Simulation summary

When LaInS₂ [R-3m] (pressurized to 1 GPa) is calculated with MS2, the CBM effective mass is 1.43 m_0.
When GaSiP [R3m] is calculated with HSEsol, the CBM effective mass is 0.32 m_0.